At the PBE level, BaMgAsH in P63mc shows a magnetic moment of 0.0 μB per atom. At the r2SCAN level, N6 Ta5 in P-62m shows a density of 12.12 g/cm³, an energy above competing phases of 328 meV/atom, a cohesive energy of 7.23 eV/atom and a states at Fermi level of 0.23 per eV per atom. According to r²SCAN+D4, Cl1 Ir1 Te1 in P3m1 has a magnetic moment of 0.0 μB per atom. According to r2SCAN, MgBe2Se3 in Cmc21 has an electronic permittivity by r2SCAN of 5.19. At the r2SCAN level, As2 Mn3 in P4_2/mcm shows a volume of 20 Å³ per atom. At the r²SCAN+U+rVV10 level, MnSiTeO6 in P-31c shows a density of 5.30 g/cm³ and an energy above competing phases of 42 meV/atom. At the r2SCAN level, As2 Li1 Sn2 in P-3m1 shows a magnetic moment of 0.0 μB per atom. At the r2SCAN level, Al2 Na2 O7 Sb2 in P-3 shows a formation energy of -2.3 eV per atom. At the r2SCAN level, C5 V2 W3 in P-6m2 shows a magnetic moment of 0.0 μB per atom. At the r2SCAN level, B2 Fe1 V1 in Pmma shows a density of 6.21 g/cm³, an energy above competing phases of 65 meV/atom, a cohesive energy of 5.99 eV/atom and a states at Fermi level of 0.39 per eV per atom. According to PBE, TiTaRu2 in Fm-3m has a density of 11.67 g/cm³, an energy above competing phases of -10 meV/atom, a cohesive energy of 7.27 eV/atom and a states at Fermi level of 0.90 per eV per atom. According to PBE, MnPtAs in F-43m has a largest atomic moment of 3.77 μB, a magnetisation of 0.86 T, a size of the spin polarisation at Fermi level of 78 % and a lead of parallel spins over the best other order of 126 meV per magnetic atom.